{"compound": "Ag5BrCl5", "space_group": "C2/m", "method": "r2SCAN", "Bader volume averaged over Ag sites [Å³]": 18.7, "Bader volume averaged over Br sites [Å³]": 26.1, "Bader volume averaged over Cl sites [Å³]": 25.9}